DFT results

Within DFT-PBE, CeCu2In (space group Fm-3m) is found to have a maximum local magnetic moment of 0.46 μB, a magnetisation μ0M of 0.08 T, a Fermi-level spin polarization magnitude of 50 % and an energy by which FM order is favored over the best competing order of 6 meV per magnetic atom. In the lab, it shows an ordered moment of 0.1 μB (for Ce). Within r2SCAN+rVV10, CsPO3 (space group Pbcm, No. 57) is found to have an E_form of -2.5 eV atom⁻¹. Experiment gives CsPO3 (phase not stated) a formation enthalpy of -296.7 kcal/mol (298 K). LaTa4B4 (space group Immm, No. 71) was studied in DFT-PBE, where its cell volume per atom equals 14 Å³/atom. Within r2SCAN+rVV10, MgZr2N (space group Cmcm, No. 63) is found to have a ρ_calc of 5.27 g/cc, an atomization energy per atom of 5.65 eV atom⁻¹ and a DOS(EF) of 0.486 per eV per atom. Within DFT-PBE, TaOs2B (space group Cmcm, No. 63) is found to have a ρ_calc of 18.31 g/cc, an energy relative to competing phases of 121 meV per atom, an atomization energy per atom of 8.09 eV atom⁻¹ and a DOS(EF) of 0.74 per eV per atom. Ta6V2O11 (space group P-3m1) was studied in DFT-PBE, where its E_form equals -2.2 eV atom⁻¹. Within DFT-r2SCAN, CoAl2 (space group I4/mmm) is found to have a magnetization M of 0.3 μB per atom. InVCl3 (space group R-3, No. 148) was studied in r2SCAN+U+rVV10, where its ρ_calc equals 3.37 g/cc and its energy relative to competing phases equals 46 meV per atom. RbW3O8 (space group P-3m1, No. 164) was studied in DFT-r2SCAN, where its calculated band-gap energy equals 0.6 eV. Within r2SCAN+D4, AlBr3 (space group P21/c, No. 14) is found to have a calculated band-gap energy of 4.7 eV. Within DFT-HSE06, LaLuOSe2 (space group P21/m) is found to have a calculated smallest direct gap of 2.66 eV. PtSc4Te5 (space group C2/m, No. 12) was studied in optB86b-vdW, where its cell volume per atom equals 28 Å³/atom. Within DFT-r2SCAN, Rh3CuGa2 (space group P-3m1, No. 164) is found to have an energy relative to competing phases of -13 meV per atom. NiMn2FeSe4 (space group I-4, No. 82) was studied in DFT-r2SCAN, where its cell volume per atom equals 23 Å³/atom. Cr2SbPSe6 (space group Pmn21, No. 31) was studied in DFT-PBE, where its cell volume per atom equals 24 Å³/atom. Within DFT-r2SCAN, BaSr2TeO6 (space group I-4, No. 82) is found to have an E_form of -2.5 eV atom⁻¹.